r2SCAN+rVV10 predicts that AlB₃As₄ [#187] has a hole eff. mass (directional harmonic avg.) of 0.493 m₀.
BLYP gives InF3 [Pm-3m] (remark: doubtful) a hole eff. mass (directional harmonic avg.) of 3.323 m₀.
PBE predicts that CdZn2S2Se [P3m1] has a hole eff. mass (directional harmonic avg.) of 0.344 m₀.
PBEsol gives Ga₂InLuO₆ [#146] (-0.8% biaxial strain in the (0001) plane) (remark: doubtful) a hole eff. mass (directional harmonic avg.) of 2.463 m₀.
r2SCAN predicts that Sb₂WO₆ [#41] (+2% biaxial strain in the (010) plane, other dimensions held) has a hole eff. mass (directional harmonic avg.) of 1.913 m₀.
PBEsol gives Ta3N5 [Cmcm] a hole eff. mass (directional harmonic avg.) of 0.525 m₀.
PBEsol predicts that Ti₂CaBaO₆ [#123] (remark: doubtful) has a hole eff. mass (directional harmonic avg.) of 1.174 m₀.
GLLB-SC predicts that Cs2HgS2 [Pbam] (+2.4% biaxial strain in the (010) plane) (remark: doubtful) has a hole eff. mass (directional harmonic avg.) of 4.280 m₀.
PBEsol gives Pt₂CsTe₃ [#166] a hole eff. mass (directional harmonic avg.) of 0.608 m₀.
PBE+D3(BJ) gives CrO₃ [#40] (+3% uniaxial strain along [100]) (remark: doubtful) a hole eff. mass (directional harmonic avg.) of 2.430 m₀.
PBE predicts that SnSiO₄ [#5] (-3% biaxial strain in the (001) plane, other dimensions held) (remark: doubtful) has a hole eff. mass (directional harmonic avg.) of 6.293 m₀.
PBEsol predicts that a two-dimensional structure of GeSc₂Te₄ (+0.8% uniaxial strain along a shortest lattice vector) has a hole eff. mass (directional harmonic avg.) of 0.276 m₀, an E(ε) − E(0) of 0.249 meV per atom and a uniaxial stress (tension positive) of 0.703 N/m.
PBE gives Ti₂LaKO₆ [#38] (remark: doubtful) a hole eff. mass (directional harmonic avg.) of 1.349 m₀.
optB88-vdW predicts that MoWSe₂Te₂ [#156] (at 1 GPa) has a hole eff. mass (directional harmonic avg.) of 0.901 m₀.
PBEsol predicts that GaIn₃P₄ [#215] (-1% biaxial strain in the (001) plane) has a hole eff. mass (directional harmonic avg.) of 0.149 m₀, an E(ε) − E(0) of 1.540 meV per atom and an average in-plane normal stress (+ tensile, − compressive) of -1.017 GPa.
vdW-DF-C09 gives SnMg₂GeO₆ [#146] (+1.6% uniaxial strain along [1-100]) (remark: doubtful) a hole eff. mass (directional harmonic avg.) of 1.905 m₀.
PBEsol predicts that GeSi₂O₆ [#21] (+1% uniaxial strain along [100], other dimensions held) (remark: doubtful) has a hole eff. mass (directional harmonic avg.) of 2.813 m₀.
r2SCAN predicts that GaInCu₂O₄ [#10] (-2% uniaxial strain along [100]) (remark: doubtful) has a hole eff. mass (directional harmonic avg.) of 1.096 m₀.
PBEsol predicts that Ca₃BN₃ [#123] (remark: doubtful) has a hole eff. mass (directional harmonic avg.) of 0.621 m₀.
GFN1-xTB (tight binding) predicts that W3MoSe8 [P-6m2] (-0.5% biaxial strain in the (0001) plane) has a hole eff. mass (directional harmonic avg.) of 0.830 m₀, an E(ε) − E(0) of 0.538 meV per atom and an average in-plane normal stress (+ tensile, − compressive) of -0.932 GPa.
PBE gives Pb₂SbBr [#156] a hole eff. mass (directional harmonic avg.) of 0.480 m₀.
GFN1-xTB (tight binding) gives GeSi11 [R3] a hole eff. mass (directional harmonic avg.) of 0.360 m₀, a G_VRH of 43.85 GPa, a Young's modulus (Voigt–Reuss–Hill average) of 111.6 GPa, a c11 of 148.3 GPa and a c12 of 52.82 GPa.
PBEsol gives Ti₂PbSrO₆ [#38] a hole eff. mass (directional harmonic avg.) of 0.617 m₀.
PBE predicts that SnSi3C4 [Amm2] (-1.6% uniaxial strain along [100]) has a hole eff. mass (directional harmonic avg.) of 0.469 m₀.